1. IrCu5 (R32): GGA-PBEsol elastic constant C33 328.4 GPa, elastic constant C44 48.35 GPa, free-carrier plasma energy averaged over all directions 4.066 eV, Drude ħω_p (ab-plane component) 4.280 eV, free-carrier plasma energy in the c direction 3.602 eV, direction-averaged resistivity scaling figure of merit (ρ0λ) 13.26 10⁻¹⁶ Ω m²
2. tetragonal CuTiZr2 (P4/mmm, #123), +1% biaxial strain in the (100) plane: SevenNet-0 (machine-learned potential) strain energy Es 0.722 meV/atom, ⟨σ∥⟩ (tension positive) 0.650 GPa
3. rhombohedral Ni3Cd2Si (R-3m, #166): PET-OMat-S (machine-learned potential) elastic constant C44 56.49 GPa, Poisson's ratio νH in the Hill approximation 0.309, speed of sound (longitudinal, polycrystalline) 5.072 km/s, polycrystalline shear wave velocity 2.666 km/s, elastic-constant Debye temperature TD 368.7 K
4. tetragonal Cu2AgAu3 (P4/mmm, #123): HSE lowest optical-branch frequency at the BZ center (negative for an imaginary mode) 53.23 1/cm